Calculated properties

| Formula | Space group | Case | Functional | Remark | Result |
|---|---|---|---|---|---|
| protonolysis reaction Sn(CH3)F3(g) + HF(g) → SnF4(g) + CH4(g) | - | - | r2SCAN-D4//ωB97X-D3(BJ) | - | ΔH_rxn at 298 K -25.9 kJ mol⁻¹ |
| amorphous oxide of Ga and Zn in the atomic ratio 2:1 | - | O atom (bonded to 2 Ga and 1 Zn at 1.82 to 2.02 Å), melt-quench model no. 3, without defects | LAK on r2SCAN geometries | such values missed their lab check; a learned potential made the glass | ¹⁷O quadrupolar coupling constant C_Q 3.74 MHz |
| ordered PbZr0.5Ti0.5O3 | R3m | Co_{i} | DD-RSH-CAM | a lower state may be missing; not converged with the cell's size; less sure for a partly filled d or f shell; a charge may not be stable; an unsure finite-size correction; this method missed its lab check | trap level Et − Ev (5+/6+) 0.22 eV; trap depth Ec − Et (5+/6+) 4.20 eV |
| MgF2(110) | - | reaction Mg* + 2 F* + 2 iPrOH(g) → Mg vacancy + Mg(OiPr)2(g) + 2 HF(g) at a top Mg atom (originally bonded to 5 F), 1.58 nm² cell | RPBE//r2SCAN+rVV10 | r2SCAN+rVV10 missed its lab check on which materials etch | overall reaction energy per atom removed 5.81 eV |
| cobalt monosilicide | P213 | unsupported (110) film with a thickness of 1.86 nm, made, 36-atomic-layer slab, Si-terminated on both sides, each cut 0.58 Å above the next Co/Si layer, transport along [001] at 300 K | DFT (r2SCAN) | not checked against measurements; magnetic here, unlike the bulk, perhaps spuriously; functionals differ widely on its moments | ballistic conductance per unit width 3.26 G₀/nm; ballistic electrical conductance divided by cross-section area 0.136 ×10¹⁵ S/m²; bulk-normalized ballistic conductance per area 2.07; σ/σ_bulk (same constant τ) 2.51; G↑/(G↑ + G↓) in the ballistic limit (↑ = majority spin) 56 % |
| substitutional Pd at the Co site 0.2 Å below the Al/Co-terminated CoAl(110) surface | - | - | rev-vdW-DF2 | - | Δz of Pd from the topmost clean-surface atoms (positive outward) -0.04 Å; displacement Δr of Pd from its nominal lattice site 0.16 Å; r(Pd–nearest Al) 2.53 Å; r(Pd–nearest Co) 2.87 Å; Bader charge of the palladium atom -1.81 e; maximum host-atom displacement 0.10 Å |
| a-In–Ga–Zn–O with cation ratio In:Ga:Zn = 1:4:1 | - | Ga atom (bonded to 5 O; to 6 O without the defect; 2.30 Å from the defect) at an O vacancy (charge 0; the missing O was bonded to 1 In, 2 Ga and 1 Zn; nearest metals Ga at 1.5 Å, Zn at 1.7 Å, Ga at 2.3 Å, In at 2.3 Å and Ga at 3.5 Å) | DFT (r2SCAN) | such values missed their lab check; a learned potential made the glass | ⁷¹Ga quadrupolar coupling constant C_Q 18.7 MHz; electric field gradient asymmetry parameter 0.31 |
| zinc-blende Si0.5Ge0.5 | - | Ta_{Si}, an ordered alloy, charge -1, spin 1, about Td symmetry, nucleus: Si with 4 Ge at 2.40 Å, 6.8 Å from the atom with the most spin, mean of 12 alike | DD-PBE0 on HSE06 geometries | the isotropic part lacks core polarization | Si-29 contact hyperfine constant -1.33 MHz; silicon-29 dipolar hyperfine coupling constant (A∥ − A_iso)/2 -0.04 MHz |
| hafnium dioxide | Pca21 | F_{O}-La_{Hf}, charge +1, spin 1/2, on the O site with 3 Hf at a mean 2.10 Å, about C1 symmetry, nucleus: O with 1 O at 2.07 Å, 2 Hf at 2.09 to 2.10 Å and 1 La at 2.31 Å, with the most spin | r2SCAN on HSE06 geometries | a lower, rearranged state exists; the electron may be partly the host's own | ¹⁷O quadrupolar coupling constant CQ -7.90 MHz; Voronoi spin population of the atom 0.482 electrons |
| a-In–Ga–Zn–O with cation ratio In:Ga:Zn = 10:1:1 | - | O atom (neighbours In at 2.11 Å (which has 5 O), In at 2.18 Å (5 O), In at 2.19 Å (5 O), In at 2.25 Å (6 O)), pristine structure from quench run 7, 1 eV line broadening, absolute energy scale set by the measured peak of ZnO | LAK with a full core hole on r2SCAN geometries | not checked against measurements; a learned potential made the glass | O K-edge absorption cross section at the 1st of 2 peaks 0.83 Mb; maximum cross-section σ_max of O K-edge absorption peak 2 of 2 0.81 Mb |
| the reaction RhCp(CO)2* → Rh(cyclo[CCHCHCHCH])(CO)2* + H* on Al/Rh-terminated RhAl(110) | - | - | harmonic transition-state theory on RPBE//rev-vdW-DF2 | an adsorbate's ring lies on the surface, and has nearly left its metal | log10(k_rev/s⁻¹) at 300 °C, per site at unit coverages 7.2 |
| Si-N bond breaking in silicon nitride (modeled by the cluster Si(NH2)2(OH)-NH2) by an aqueous F⁻/NH4⁺ etchant | - | 3 additional explicit water molecules, 1 M preassociated etchant, associative pathway | ωB97M-V/SMD//B3LYP-D4 | this method missed its lab check; ωB97M-V's Si-N barriers are far below those from measured etch rates | gas-phase electronic term ΔE‡_gas of the Gibbs energy of activation at 25 °C -40.1 kJ mol⁻¹; implicit solvation term in ΔG‡ (25 °C) 21.3 kJ mol⁻¹; ΔZPE‡ at 25 °C 5.6 kJ mol⁻¹; ΔH_therm contribution to ΔG‡(25 °C) 4.5 kJ mol⁻¹; −TΔS‡ at 25 °C 38.8 kJ mol⁻¹ |
| amorphous oxide of In and Zn in the atomic ratio 1:5 | - | O atom (bonded to 4 Zn; 3.49 Å from the defect) at two interstitial H from a split H2 (charge 0; as one H on metal and a hydroxyl; the metals nearest to either H are Zn at 1.6 Å, Zn at 2.4 Å, Zn at 2.5 Å, In at 2.6 Å and In at 2.7 Å) | LAK on r2SCAN geometries | such values missed their lab check; a learned potential made the glass; includes a lasting rearrangement of the glass | ¹⁷O quadrupolar coupling constant C_Q 1.45 MHz |
| (10-10) face of GaN with one F adsorbed on each topmost Ga site and one H on each topmost N site | - | etch step *NH + HI(g) → I (on 1 Ga) + *NH-H (HI splitting its H-I bond), 0.99 nm² surface cell | r2SCAN+rVV10 | - | N-H distance at the transition state (a bond that the reaction forms) 1.22 Å; scissile I–H bond length in the transition structure 1.97 Å; lower bound on the magnitude of the TS imaginary frequency 484 cm^-1 |
| one Ni interstitial in carbon-doped oxide (SiCOH) with one in four bridges being CH2 | - | defect charge +2, EF at mid-gap, mean over cells (lowest-energy site in each) | DFT (r2SCAN) | not checked against measurements; the glass is a bond-switching model | solution energy relative to bulk Ni 5.29 eV; insertion energy relative to an isolated Ni atom 0.70 eV |
| ZrF4* + H* → ZrF3* + HF* on Al-terminated D0₂₃-ZrAl3(110) | - | - | harmonic transition-state theory on rev-vdW-DF2 | this method missed its lab check on barriers | log10(k_rev/s⁻¹) at 300 °C, per site at unit coverages 8.8 |
| MgZn3Se4 | P-43m | interstitial As, an ordered alloy | DD-RSH-CAM | a lower state may be missing; this method missed its lab check | trap level Et − Ev (-/+) 2.13 eV; trap depth Ec − Et (-/+) 1.24 eV |
| reaction AlI3* → AlI2* + I* on Al-terminated γ-TiAl(110) precovered with 8.8 CH3 per nm² | - | surface cell area 1.37 nm² | optB88-vdW//rev-vdW-DF2 | the same calculation in rev-vdW-DF2 missed its lab check on clean surfaces' barriers; the layer has a lower arrangement that the search missed; the barrier may be too high, as the path starts above the reactants' lowest state; the saddle has no imaginary mode on a rigid slab; the surface itself rearranges; the search may have missed a lower arrangement of the layer; may include a further rebuilding of the surface; the layer is metastable; the clean surface's value is doubtful | change in apparent activation energy relative to the clean surface, both measured from the gas phase 2.24 eV |
| amorphous SiO2 surface with 4.1 OH groups per nm² | - | band of the C-C stretch of CH2 bonded to C and Si (mixed with the C-C stretch of CH3 bonded to C; rock of CH3 bonded to C; one mode per cell) at the reacting site after the step O-H* + O-Si(nPr)Cl2* → (O)2Si(nPr)Cl* + HCl (earlier: Si(nPr)Cl3 binds at O-H and loses Cl as HCl), cell area 1.5 nm² | r2SCAN+rVV10 | one small patch, and a learned potential made the glass; the product may have lower forms | average length of the stretching bonds 1.535 Å; bond-projected interatomic force constant in Cartesian coordinates 16.4 eV/Å²; contribution of the assigned motion to the band 31 % |
| gaseous MoOBr4 | - | name: tetrabromooxomolybdenum | G0W0@ωB97X-D3(BJ)//ωB97X-D3(BJ) | not checked against measurements | vertical ionization energy from occupied level 1 (counted from the HOMO, degenerate levels as one) 9.8 eV; vertical ionization energy from occupied level 2 (counted from the HOMO, degenerate levels as one) 10.6 eV; vertical ionization energy from occupied level 3 (counted from the HOMO, degenerate levels as one) 11.1 eV; vertical ionization energy from occupied level 4 (counted from the HOMO, degenerate levels as one) 11.8 eV; vertical ionization energy from occupied level 5 (counted from the HOMO, degenerate levels as one) 12.4 eV; vertical ionization energy from occupied level 6 (counted from the HOMO, degenerate levels as one) 13.2 eV |
| hexagonal La2O3 | P-3m1 | Ge on La's site next to N on O's site, charge +3, spin 1/2, on the O site with 4 La at a mean 2.39 Å, about C1 symmetry, nucleus: La with 7 O at 2.39 to 2.75 Å, 5.37 Å from the atom with the most spin | PBEsol on HSE06 geometries | the isotropic part lacks core polarization | ¹³⁹La isotropic hyperfine coupling constant 11.2 MHz; anisotropic ¹³⁹La hyperfine coupling constant b (A∥ = a + 2b) 3.69 MHz |
| deposition of solid W from gaseous W(CO)6 and HCOOH by W(CO)6 + 6 HCOOH → W + 6 CO2 + 6 CO + 6 H2, with all other species gaseous | - | - | optB88-vdW//rev-vdW-DF2 | this method missed its lab check, putting depositions too far uphill | reaction energy (electronic) 4.76 eV; reaction free energy at 200 °C with each gas at 1 bar -3.28 eV; reaction free energy at 300 °C with each gas at 1 bar -4.65 eV; reaction free energy at 400 °C with each gas at 1 bar -6.03 eV |
| SiH3SiHSiH3* → SiH3SiH* + SiH3* step on the Ni/Si-terminated NiSi(010) slab (bulk axes ordered b < a < c) | - | - | harmonic transition-state theory on rev-vdW-DF2 | this method missed its lab check on barriers; a pose with a barely broken bond is lower; the surface itself rearranges | log10(k_rev/s⁻¹) at 300 °C, per site at unit coverages 6.6 |
| HCOOH adsorbed on Ru(10-15) precovered with 2,4-dimethylpentadienyl at 1.2 per nm² | - | 1.69 nm² cell, dmpd: 2,4-dimethylpentadienyl | rev-vdW-DF2 | - | d_min(O–Ru), adsorbate O to surface Ru 2.03 Å; d_min(C–Ru), adsorbate C to surface Ru 2.13 Å; longest O-C bond length in the adsorbate 1.45 Å; carbon–hydrogen bond length in the adsorbate 1.10 Å; oxygen–hydrogen bond length in the adsorbate 0.98 Å |
| β-Si3N4(0001) slab capped with 6.0 NH2/nm² and 6.0 NH/nm² | - | etch step (*N)2(*NH)Si(SH) + HCl(g) → (*N)2(*NH)SiCl + H2S(g) (HCl replacing SH), 1.50 nm² surface cell | r2SCAN+rVV10 | a proton is already shared or passed in the adsorbed state; the saddle may be that of another motion | ZPE correction to Ea (adsorbed state → TS) -0.15 eV |
| Br transfer from adsorbed SiBr3CH3 to the Mo/Si-terminated tetragonal MoSi2(110) surface to give SiBr2CH3* and Br* | - | - | RPBE//rev-vdW-DF2 | not checked against measurements | energy change of the surface reaction, each species adsorbed on its own -0.49 eV |
| gallium(III) arsenide | - | Rh_{Ga}, total magnetic moment 2 μB for q = 0 and 3 μB for q = -1 | HISS | the spin is unsure; such values missed their lab check | FWHM at 0 K of the luminescence from electron capture by a centre of charge 0 0.13 eV |
| SiH2I2 adsorbed on Si-terminated CoSi2(111) precovered with 6.3 I per nm² | - | surface cell area 1.12 nm² | optB88-vdW//rev-vdW-DF2 | the same calculation in rev-vdW-DF2 missed its lab check on clean surfaces; the layer has a lower arrangement that the search missed | binding energy to the surface (negative if bound) -0.61 eV; adsorption energy relative to that on the clean surface (positive = destabilized) 0.02 eV |
| Al(CH3)2–H bond-breaking step AlH(CH3)2* → Al(CH3)2* + H* on Al-terminated Al3Ti(110) with 8.6 CH3 nm⁻² preadsorbed | - | surface cell area 1.4 nm² | r2SCAN+rVV10//rev-vdW-DF2 | this method puts whole depositions too far uphill; an adsorbed state may be short-lived; the layer rearranges into a lower form than its reference; the surface itself rearranges; the layer has a lower arrangement that the search missed; the layer is metastable | energy change of the surface reaction, each species adsorbed on its own 1.21 eV |
| oxygen-vacancy–hydrogen complex near the interface of an amorphous La2O3 film on amorphous SiO2 | - | at a depth of 1.6 Å in amorphous SiO2 from interface 1 | HISS | one site in one model; the defect moves or rebonds away from this site; the passivant doesn't stay bonded at the defect; an unsure charge correction; its depth differs with its charge; not checked against measurements | passivation reaction energy at the midgap Fermi level of amorphous La2O3, chemical potential set by H2 molecules (negative if exothermic) -1.58 eV |
| N vacancy near the SiO2/polar-GaN interfaces | - | in GaN, 1.3 Å from interface 1 (GaN (0001), Ga face, against SiO2), 4 Ga neighbours | TASK | one site in one model; a metastable level in HSE06; the defect moves or rebonds away from this site; includes a wider rearrangement of the stack; a lower state of another sort isn't counted; not converged with the cell's size; the same calculation in HSE06 missed its lab check | (+3/+2) charge transition level above the VBM of GaN 1.44 eV |
| Mo in place of Si at the MoSi2(110) (tetragonal) / TaN(0001) (WC-type, Ta-terminated) coincidence interface | - | substituting on the most compressed Si site, antisite coverage 1 atom/0.71 nm², coincidence of 4:9 surface cells, twist angle 0.1°, in-plane strain in TaN of 2.8% and 2.5% | DFT (r2SCAN) | not checked against measurements; an idealized interface, with no sites tried inside the TaN | bulk-to-segregation-site energy difference for the solute, substitutional in bulk MoSi2 as reference (negative = exothermic segregation) -0.10 eV |